We ran PBE+D3(BJ) on GaAl (R-3m) and found that its density of states within about 0.2 eV of the Fermi energy is 0.395 states/eV per atom, its ⟨vF⟩ is 14.13 10⁵ m/s and its ΔE (vs. Aem2 phase) is -65.48 meV per atom.
We ran DFT (PBEsol) on a sheet of WReO₆ (remark: doubtful) and found that its density of states within about 0.2 eV of the Fermi energy is 0.272 states/eV per atom.
When AuCoSn2 (Pmma) is calculated with DFT (PBEsol), the density of states within about 0.2 eV of the Fermi energy is 0.498 states/eV per atom.
We ran DFT (PBEsol) on K2BiNbO6 (P4/mmm) (on the lattice of K2TaNbO6) and found that its density of states within about 0.2 eV of the Fermi energy is 0.054 states/eV per atom.
We ran vdW-DF on In₂AsBi (P-4m2) and found that its density of states within about 0.2 eV of the Fermi energy is 0.497 states/eV per atom and its ⟨vF⟩ is 8.554 10⁵ m/s.
When Ni₆SbTe₂ (I4mm) (shear strain of +2.25% between the [001] and [100] directions) is calculated with DFT (PBEsol), the density of states within about 0.2 eV of the Fermi energy is 0.706 states/eV per atom, the energy difference ΔE with respect to the unstrained lattice is 1.365 meV per atom and the shear stress component is 1.291 GPa.
When TiTaC2 (R-3m) (on the lattice of ZrTaC2) is calculated with DFT (PBE), the density of states within about 0.2 eV of the Fermi energy is 0.339 states/eV per atom.
We ran DFT-LDA on Fe₂RhCo (Cmmm) and found that its density of states within about 0.2 eV of the Fermi energy is 1.141 states/eV per atom, its spin polarization ratio near the Fermi energy is -56.44 % and its highest spin moment of any atom is 2.813 μB.
When NiCuAl (F-43m) is calculated with DFT-LDA, the density of states within about 0.2 eV of the Fermi energy is 0.511 states/eV per atom and the ⟨vF⟩ is 7.382 10⁵ m/s.
We ran DFT-LDA on rock-salt LaS (Fm-3m) and found that its density of states within about 0.2 eV of the Fermi energy is 0.466 states/eV per atom, its ⟨vF⟩ is 8.604 10⁵ m/s, its polycrystalline shear modulus in the Voigt-Reuss-Hill approximation is 40.63 GPa, its E_VRH is 106.9 GPa, its elastic modulus C11 is 235.9 GPa and its elastic modulus C12 is 27.46 GPa.
When BaPtSi3 (I4mm) (-1% uniaxial strain along [001]) is calculated with DFT (PBEsol), the density of states within about 0.2 eV of the Fermi energy is 0.339 states/eV per atom, the energy difference ΔE with respect to the unstrained lattice is 0.970 meV per atom and the axial stress under uniaxial loading (tensile positive) is -1.389 GPa.
When CSi₃ (R-3m) is calculated with BLYP, the density of states within about 0.2 eV of the Fermi energy is 0.098 states/eV per atom.
When C15b ZrNi₅ ((111) in-plane biaxial strain of -1.6%) is calculated with DFT (PBE), the density of states within about 0.2 eV of the Fermi energy is 1.145 states/eV per atom, the spin polarization ratio near the Fermi energy is -20.56 %, the highest spin moment of any atom is 0.247 μB, the energy difference ΔE with respect to the unstrained lattice is 7.242 meV per atom and the ⟨σ∥⟩ (tension positive) is -5.711 GPa.
When YRh₂Si₂ (I4/mmm) (4 GPa) is calculated with WC, the density of states within about 0.2 eV of the Fermi energy is 0.429 states/eV per atom.
We ran PBE+rVV10L on ReSSe (P-6m2) and found that its density of states within about 0.2 eV of the Fermi energy is 0.833 states/eV per atom.
We ran DFT (PBEsol) on KCuVN₂ (P-4m2) (+2% strain along [110], no Poisson relaxation) and found that its density of states within about 0.2 eV of the Fermi energy is 0.386 states/eV per atom, its spin polarization ratio near the Fermi energy is 54.94 %, its highest spin moment of any atom is 0.905 μB, its energy difference ΔE with respect to the unstrained lattice is 3.721 meV per atom and its axial stress under uniaxial loading (tensile positive) is 4.297 GPa.